First-principles data

bixbyite O3Sc2, Zr-for-Sc substitution (ZrSc), q = -1, 6-fold coordinated Sc site, host Sc–O bond lengths 2.08–2.16 Å by r2SCAN meta-GGA -> Bader charge of Sc (mean over 2 atoms 3.4 Å from the defect's centre, the higher in value of 2 sorts there) 2.08 e, Bader charge of Sc (one atom 3.8 Å from the defect's centre) 2.07 e, Bader charge of O (one atom 4.1 Å from the defect's centre) -1.38 e, Bader charge of O (one atom 4.6 Å from the defect's centre) -1.39 e, Bader charge of O (one atom 5.1 Å from the defect's centre) -1.38 e
AlRh (Pm-3m), vacancy-mediated migration of Sc, substitutional on the Rh site, paired with V_Rh by r2SCAN meta-GGA -> Bader charge of Sc (in the lowest state) 1.36 e, magnetic moment of Sc (in the lowest state) 0 μB, relaxation volume (in the lowest state) 5.1 Å³, shortest Sc-Al distance (in the lowest state) 2.71 Å, shortest Sc-Rh distance (in the lowest state) 2.91 Å
CNTi2 (I41/amd), vacancy-mediated migration of Sc, ordered alloy, substitutional on the Ti site, paired with a Ti vacancy by r2SCAN meta-GGA -> Bader charge of Sc (at the transition state) 1.74 e, magnetic moment of Sc (at the transition state) 0 μB, relaxation volume (at the transition state) 7.8 Å³, shortest Sc-N distance (at the transition state) 2.17 Å, shortest Sc-C distance (at the transition state) 2.21 Å